a shorted capacitor of polar (Pca21) Hf0.5Zr0.5O2 (111) between Ru(0001) electrodes, 6 cation planes thick, ordered alloy, hcp Ru strained to fit the film, abrupt single-domain model, polarization counted from cubic fluorite, polarized from bottom to top, with one added H atom just under cation plane 2 from the bottom (by its place in the cubic fluorite), one per 45 Å², neutral cell, planes counted from the interface that the polarization points away from
functional: r2SCAN+rVV10
remark: not checked against measurements
mean Bader charge per cation in cation plane 1: 2.53 e
mean Bader charge per cation in cation plane 2: 2.67 e
mean Bader charge per cation in cation plane 3: 2.67 e
mean Bader charge per cation in cation plane 4: 2.67 e
mean Bader charge per cation in cation plane 5: 2.67 e
mean Bader charge per cation in cation plane 6: 2.51 e

tetragonal P42/nmc Hf0.5Zr0.5O2 (100) film sandwiched between Mo(110) electrodes under short-circuit conditions, 8 cation planes thick, ordered alloy, clamped to the polar phase's lattice, pseudocubic indices, fourfold axis in the plane along the polar phase's long axis, bcc Mo strained to fit the film, abrupt single-domain model, planes counted from an interface, mean of both sides
functional: r2SCAN+rVV10
remark: not checked against measurements
mean Bader charge per cation in cation plane 1: 2.37 e
mean Bader charge per cation in cation plane 2: 2.66 e
mean Bader charge per cation in cation plane 3: 2.67 e
mean Bader charge per cation in cation plane 4: 2.67 e

P4mm PbTiO3(001) slab between two SrO-terminated SrRuO3(001) electrodes held at the same potential, 17 cation planes thick, ending in TiO2, cubic perovskite SrRuO3 strained to fit the film, abrupt single-domain model, with Al in place of all the outermost cations at its top interface, polarized toward the top interface, planes counted from the interface that the polarization points away from
functional: r2SCAN+rVV10
remark: not checked against measurements
mean Bader charge per cation in cation plane 1: 2.29 e
mean Bader charge per cation in cation plane 2: 1.43 e
mean Bader charge per cation in cation plane 3: 2.30 e
mean Bader charge per cation in cation plane 4: 1.43 e
mean Bader charge per cation in cation plane 5: 2.30 e
mean Bader charge per cation in cation plane 6: 1.43 e

ferroelectric Pca2_1 HfO2(001) film sandwiched between Pd(111) electrodes under short-circuit conditions, 8 cation planes thick, fcc Pd strained to fit the film, abrupt single-domain model, polarization counted from cubic fluorite, planes counted from the interface that the polarization points away from
functional: r2SCAN+rVV10
remark: not checked against measurements; the electrode is strained by up to 5.3%; an electrode reconstructed
mean Bader charge per cation in cation plane 1: 2.58 e
mean Bader charge per cation in cation plane 2: 2.65 e
mean Bader charge per cation in cation plane 3: 2.65 e
mean Bader charge per cation in cation plane 4: 2.65 e
mean Bader charge per cation in cation plane 5: 2.66 e
mean Bader charge per cation in cation plane 6: 2.66 e

wurtzite AlN(0001) capacitor with shorted IrAl(110) electrodes, 8 cation planes thick, CsCl-type IrAl strained to fit the film, abrupt single-domain model, polarized from bottom to top, with one N moved from the film's outermost layer into the electrode at the top interface, one per 83 Å², neutral cell, planes counted from the interface that the polarization points away from
functional: r2SCAN+rVV10
remark: not checked against measurements; the electrode is strained by up to 5.8%
mean Bader charge per cation in cation plane 1: 2.39 e
mean Bader charge per cation in cation plane 2: 2.40 e
mean Bader charge per cation in cation plane 3: 2.40 e
mean Bader charge per cation in cation plane 4: 2.40 e
mean Bader charge per cation in cation plane 5: 2.40 e
mean Bader charge per cation in cation plane 6: 2.40 e

P4mm BaTiO3(001) slab between two RuO2-terminated SrRuO3(001) electrodes held at the same potential, 17 cation planes thick, ending in BaO, cubic perovskite SrRuO3 strained to fit the film, abrupt single-domain model, with Pb in place of all the outermost cations at its top interface, polarized away from the top interface, planes counted from the interface that the polarization points away from
functional: r2SCAN+rVV10
remark: not checked against measurements
mean Bader charge per cation in cation plane 1: 1.45 e
mean Bader charge per cation in cation plane 2: 2.30 e
mean Bader charge per cation in cation plane 3: 1.56 e
mean Bader charge per cation in cation plane 4: 2.30 e
mean Bader charge per cation in cation plane 5: 1.56 e
mean Bader charge per cation in cation plane 6: 2.30 e

a shorted capacitor of polar (Pca21) Hf0.5Zr0.5O2 (001) between RhAl(110) electrodes, 8 cation planes thick, ordered alloy, CsCl-type RhAl strained to fit the film, abrupt single-domain model, polarization counted from cubic fluorite, polarized from bottom to top, with one O moved from the film's outermost layer into the electrode at the bottom interface, one per 79 Å², neutral cell, planes counted from the interface that the polarization points away from
functional: r2SCAN+rVV10
remark: not checked against measurements; an electrode reconstructed
mean Bader charge per cation in cation plane 1: 2.48 e
mean Bader charge per cation in cation plane 2: 2.67 e
mean Bader charge per cation in cation plane 3: 2.67 e
mean Bader charge per cation in cation plane 4: 2.67 e
mean Bader charge per cation in cation plane 5: 2.67 e
mean Bader charge per cation in cation plane 6: 2.67 e

wurtzite AlN (0001) film sandwiched between short-circuited NiO2-terminated LaNiO3(001) electrodes, 8 cation planes thick, cubic perovskite LaNiO3 strained to fit the film, single domain, planes counted from the interface that the polarization points away from
functional: r2SCAN+rVV10
remark: not checked against measurements; an electrode reconstructed; an interface reacted
mean Bader charge per cation in cation plane 1: 2.43 e
mean Bader charge per cation in cation plane 2: 2.40 e
mean Bader charge per cation in cation plane 3: 2.40 e
mean Bader charge per cation in cation plane 4: 2.40 e
mean Bader charge per cation in cation plane 5: 2.40 e
mean Bader charge per cation in cation plane 6: 2.40 e

ferroelectric Pca2_1 HfO2(111) film sandwiched between Ru(0001) electrodes under short-circuit conditions, 6 cation planes thick, hcp Ru strained to fit the film, abrupt single-domain model, polarization counted from cubic fluorite, polarized from bottom to top, with one O vacancy just above cation plane 1 from the bottom (by its place in the cubic fluorite), on a site that is fourfold in the bulk, one per 45 Å², neutral cell, planes counted from the interface that the polarization points away from
functional: r2SCAN+rVV10
remark: not checked against measurements
mean Bader charge per cation in cation plane 1: 2.48 e
mean Bader charge per cation in cation plane 2: 2.65 e
mean Bader charge per cation in cation plane 3: 2.66 e
mean Bader charge per cation in cation plane 4: 2.66 e
mean Bader charge per cation in cation plane 5: 2.66 e
mean Bader charge per cation in cation plane 6: 2.51 e

tetragonal BaTiO3(001) thin film (space group P4mm) with aluminum (001) top and bottom electrodes shorted together, 16 cation planes thick, ending in TiO2 below and BaO above, fcc Al strained to fit the film, abrupt single-domain model, polarized toward the top interface, polarity named as it started, planes counted from the interface that the polarization points away from
functional: r2SCAN+rVV10
remark: not checked against measurements; the film lost most of its polarization as it relaxed; an electrode reconstructed
mean Bader charge per cation in cation plane 1: 2.02 e
mean Bader charge per cation in cation plane 2: 1.56 e
mean Bader charge per cation in cation plane 3: 2.26 e
mean Bader charge per cation in cation plane 4: 1.56 e
mean Bader charge per cation in cation plane 5: 2.27 e
mean Bader charge per cation in cation plane 6: 1.56 e

a shorted capacitor of polar (Pca21) Hf0.5Zr0.5O2 (001) between CoSi2(110) electrodes, 8 cation planes thick, ordered alloy, fluorite-type CoSi2 strained to fit the film, abrupt single-domain model, polarization counted from cubic fluorite, planes counted from the interface that the polarization points away from
functional: r2SCAN+rVV10
remark: not checked against measurements
mean Bader charge per cation in cation plane 1: 2.50 e
mean Bader charge per cation in cation plane 2: 2.67 e
mean Bader charge per cation in cation plane 3: 2.67 e
mean Bader charge per cation in cation plane 4: 2.67 e
mean Bader charge per cation in cation plane 5: 2.67 e
mean Bader charge per cation in cation plane 6: 2.67 e

a shorted capacitor of polar (Pca21) Hf0.5Zr0.5O2 (001) between RuAl(110) electrodes, 8 cation planes thick, ordered alloy, CsCl-type RuAl strained to fit the film, abrupt single-domain model, polarization counted from cubic fluorite, polarized from bottom to top, with one O moved from the film's outermost layer into the electrode at the bottom interface, one per 79 Å², neutral cell, planes counted from the interface that the polarization points away from
functional: r2SCAN+rVV10
remark: not checked against measurements
mean Bader charge per cation in cation plane 1: 2.45 e
mean Bader charge per cation in cation plane 2: 2.67 e
mean Bader charge per cation in cation plane 3: 2.67 e
mean Bader charge per cation in cation plane 4: 2.67 e
mean Bader charge per cation in cation plane 5: 2.67 e
mean Bader charge per cation in cation plane 6: 2.67 e

orthorhombic (Pca2_1) Hf0.5Zr0.5O2(111) ferroelectric capacitor with N-terminated WN(0001) electrodes at zero bias, 6 cation planes thick, ordered alloy, NiAs-type WN strained to fit the film, abrupt single-domain model, polarization counted from cubic fluorite, planes counted from the interface that the polarization points away from
functional: r2SCAN+rVV10
remark: not checked against measurements; an electrode reconstructed
mean Bader charge per cation in cation plane 1: 2.66 e
mean Bader charge per cation in cation plane 2: 2.67 e
mean Bader charge per cation in cation plane 3: 2.67 e
mean Bader charge per cation in cation plane 4: 2.67 e
mean Bader charge per cation in cation plane 5: 2.67 e
mean Bader charge per cation in cation plane 6: 2.64 e

shorted MIM capacitor with a wurtzite AlN(0001) dielectric and Pt(111) electrodes, 12 cation planes thick, fcc Pt strained to fit the film, abrupt single-domain model, planes counted from the interface that the polarization points away from
functional: r2SCAN+rVV10
remark: not checked against measurements; an electrode reconstructed
mean Bader charge per cation in cation plane 1: 2.40 e
mean Bader charge per cation in cation plane 2: 2.40 e
mean Bader charge per cation in cation plane 3: 2.40 e
mean Bader charge per cation in cation plane 4: 2.40 e
mean Bader charge per cation in cation plane 5: 2.40 e
mean Bader charge per cation in cation plane 6: 2.40 e

shorted MIM capacitor with a wurtzite Al0.67Sc0.33N(0001) dielectric and Pt(111) electrodes, 10 cation planes thick, ordered alloy with zigzag chains of the rarer cation, fcc Pt strained to fit the film, abrupt single-domain model, planes counted from the interface that the polarization points away from
functional: r2SCAN+rVV10
remark: not checked against measurements
mean Bader charge per cation in cation plane 1: 2.23 e
mean Bader charge per cation in cation plane 2: 2.23 e
mean Bader charge per cation in cation plane 3: 2.23 e
mean Bader charge per cation in cation plane 4: 2.23 e
mean Bader charge per cation in cation plane 5: 2.23 e
mean Bader charge per cation in cation plane 6: 2.23 e

shorted MIM capacitor with a wurtzite AlN(0001) dielectric and Mo(111) electrodes, 8 cation planes thick, bcc Mo strained to fit the film, abrupt single-domain model, planes counted from the interface that the polarization points away from
functional: r2SCAN+rVV10
remark: not checked against measurements; an electrode reconstructed
mean Bader charge per cation in cation plane 1: 2.39 e
mean Bader charge per cation in cation plane 2: 2.40 e
mean Bader charge per cation in cation plane 3: 2.40 e
mean Bader charge per cation in cation plane 4: 2.40 e
mean Bader charge per cation in cation plane 5: 2.40 e
mean Bader charge per cation in cation plane 6: 2.40 e